With rigid-ion Morse (force field), we obtain for Zr3TiO8 (P-43m) (+1.6% biaxial strain in the (001) plane) a strain energy per atom of 9.647 meV/atom and a mean in-plane stress σ_∥ (positive = tensile) of 8.426 GPa.

With r2SCAN, we obtain for cubic LiZrPtGa intermetallic (F-43m, #216) (+4.5% biaxial (001) strain at constant perpendicular cell length) a strain energy per atom of 53.57 meV/atom and a mean in-plane stress σ_∥ (positive = tensile) of 11.18 GPa.

With MACE-MPA-0+D3(BJ) (machine-learned potential), we obtain for monoclinic Cd2AgCuBa2S5 (Cm, #8) ((001) in-plane biaxial strain of +1.5%) a strain energy per atom of 2.646 meV/atom and a mean in-plane stress σ_∥ (positive = tensile) of 1.194 GPa.

Calculations on rock salt zirconium nitride (Fm-3m, #225) (uniaxial strain ε = -1.5% along [111]) with PET-OMAD-S (machine-learned potential) yield a strain energy per atom of 2.217 meV/atom and a uniaxial stress (tension positive) of -3.932 GPa.

With MACE-MPA-0 (machine-learned potential), we obtain for beta-cristobalite silica (I-42d, #122) (+1.6% biaxial (001) strain at constant perpendicular cell length) a strain energy per atom of 1.256 meV/atom and a mean in-plane stress σ_∥ (positive = tensile) of 0.793 GPa.

With r2SCAN, we obtain for monoclinic Al4GaInN3P3 (Cm, #8) (uniaxial strain ε = +3% along [100]) a strain energy per atom of 7.511 meV/atom and a uniaxial stress (tension positive) of 5.100 GPa.

With SOGGA, we obtain for cubic Ca3AlO (calcium aluminum oxide) (Pm-3m, #221) (uniaxial strain ε = -0.5% along [110]) (remark: doubtful: the k-mesh, or the interpolation on it, may be too coarse) a strain energy per atom of 0.203 meV/atom and a uniaxial stress (tension positive) of -0.480 GPa.

With PET-OMat-S+D3(BJ) (machine-learned potential), we obtain for triclinic BiMgSbF12 (P1, #1) ((001) in-plane biaxial strain of -1.5%) a strain energy per atom of 1.063 meV/atom and a mean in-plane stress σ_∥ (positive = tensile) of -0.815 GPa.

Calculations on rhombohedral ordered Ge0.75Si0.25 (R3m, #160) ((0001) in-plane biaxial strain of +1%) with GFN1-xTB (tight binding) yield a strain energy per atom of 2.101 meV/atom and a mean in-plane stress σ_∥ (positive = tensile) of 1.396 GPa.

Calculations on Sn2GeSi (P-4m2) (-0.5% biaxial strain in the (001) plane) with r2SCAN yield a strain energy per atom of 0.515 meV/atom and a mean in-plane stress σ_∥ (positive = tensile) of -0.523 GPa.

Calculations on cinnabar-type mercury selenide ((11-20) in-plane biaxial strain of +3%) with r²SCAN+D3(BJ)-ATM yield a strain energy per atom of 6.313 meV/atom and a mean in-plane stress σ_∥ (positive = tensile) of 1.169 GPa.

Calculations on LiTaIrAl (F-43m) (+4.5% biaxial strain in the (001) plane, other dimensions held) with r²SCAN+D3(BJ) yield a strain energy per atom of 70.90 meV/atom and a mean in-plane stress σ_∥ (positive = tensile) of 16.08 GPa.

Calculations on Li2O (Fm-3m) (+1.5% uniaxial strain along [111]) with rigid-ion Morse (force field) yield a strain energy per atom of 0.981 meV/atom and a uniaxial stress (tension positive) of 2.555 GPa.

With PBEsol, we obtain for orthorhombic AlInPAs (Pmm2, #25) (uniaxial strain ε = +0.75% along [001]) a strain energy per atom of 0.253 meV/atom and a uniaxial stress (tension positive) of 0.455 GPa.

Calculations on γ-tellurium dioxide (P212121, #19) (uniaxial strain ε = -2.4% along [100]) with MS0 yield a strain energy per atom of 1.848 meV/atom and a uniaxial stress (tension positive) of -1.272 GPa.

Calculations on tetragonal KTaAs2 (potassium tantalum arsenide) (I-42d, #122) ((001) in-plane biaxial strain of -0.8%) with PET-OMat-S (machine-learned potential) yield a strain energy per atom of 0.422 meV/atom and a mean in-plane stress σ_∥ (positive = tensile) of -0.231 GPa.

Calculations on tetragonal In3AgSb2Te2 (P-4m2, #115) ((001) in-plane biaxial strain of +2%) with GAM yield a strain energy per atom of 3.681 meV/atom and a mean in-plane stress σ_∥ (positive = tensile) of 0.796 GPa.

With mBEEF, we obtain for trigonal Al2In4P3Sb3 (P3m1, #156) (uniaxial strain ε = +1.6% along [11-20]) a strain energy per atom of 1.220 meV/atom and a uniaxial stress (tension positive) of 1.118 GPa.

With PET-OMat-S (machine-learned potential), we obtain for tetragonal NaAgGa2Te4 (sodium silver gallium telluride) (I-4, #82) (-2.25% biaxial (001) strain at constant perpendicular cell length) a strain energy per atom of 7.990 meV/atom and a mean in-plane stress σ_∥ (positive = tensile) of -1.777 GPa.

Calculations on Cu2SnTe3 (Imm2) (-1.6% biaxial strain in the (001) plane) with HSE12s yield a strain energy per atom of 2.989 meV/atom and a mean in-plane stress σ_∥ (positive = tensile) of -1.039 GPa.

Calculations on triclinic ZnAgCuSiSTe3 (P1, #1) ((001) in-plane biaxial strain of +1.6%) with r2SCAN yield a strain energy per atom of 2.461 meV/atom and a mean in-plane stress σ_∥ (positive = tensile) of 0.948 GPa.

Calculations on 3R-tungsten diselenide ((0001) in-plane biaxial strain of -0.5%) with LDA yield a strain energy per atom of 0.792 meV/atom and a mean in-plane stress σ_∥ (positive = tensile) of -1.235 GPa.

Calculations on monoclinic Sr2SiF8 (C2/m, #12) (+3% strain along the [001] axis, no transverse cell relaxation) with PBEsol yield a strain energy per atom of 4.951 meV/atom and a uniaxial stress (tension positive) of 3.574 GPa.

Calculations on rhombohedral Sb2Se2Te (R3m, #160) (uniaxial strain ε = -3% along [0001]) with LDA yield a strain energy per atom of 3.445 meV/atom and a uniaxial stress (tension positive) of -1.382 GPa.